Simulation summary

[harmonic transition-state theory on RPBE//rev-vdW-DF2] reaction N2H4* → 2 NH2* on Ru(0001) precovered with 1.9 (MeCp) per nm², supercell area of 1.59 nm² (remark: any barrier to entering the layer is left out): base-10 logarithm of the reaction probability per incident gas molecule at 300 °C, if not blocked by the layer = -4.8
[harmonic transition-state theory on optB88-vdW//rev-vdW-DF2] H loss from adsorbed NH₃ to give NH₂* and H* on Rh(211) after preadsorption of 1.7 C5H5 per nm², supercell area of 1.78 nm² (remark: the same calculation in rev-vdW-DF2 missed its lab check on clean surfaces' barriers; the search may have missed a lower arrangement of the layer; any barrier to entering the layer is left out): base-10 logarithm of the reaction probability per incident gas molecule at 300 °C, if not blocked by the layer = -1.1
[harmonic transition-state theory on RPBE//rev-vdW-DF2] cleavage of one Mo–(CH₃)₃CN bond in adsorbed Mo((CH₃)₃CN)2(N(CH₃)₂)2 to give Mo((CH₃)₃CN)(N(CH₃)₂)2* + (CH₃)₃CN* on the Mo(110) slab precovered by 5.7 CH₃ species per nm², supercell area of 1.75 nm² (remark: getting through the layer probably has a higher barrier; may be too fast, as any rise to the separated fragments isn't counted): base-10 logarithm of the reaction probability per incident gas molecule at 300 °C, if not blocked by the layer = -57.7
[harmonic transition-state theory on optB88-vdW//rev-vdW-DF2] surface reaction Ir(CH₂CHCH₂)₃_ads → Ir(CH₂CHCH₂)₂(CH₂CCH₂)_ads + H_ads on Ir(111) with 5.6 × 10¹⁴ cm⁻² of preadsorbed NH, supercell area of 1.61 nm² (remark: the same calculation in rev-vdW-DF2 missed its lab check on clean surfaces' barriers; the layer has a lower arrangement that the search missed; the search may have missed a lower arrangement of the layer; any barrier to entering the layer is left out; may be too fast, as any rise to the separated fragments isn't counted): base-10 logarithm of the reaction probability per incident gas molecule at 300 °C, if not blocked by the layer = -4.8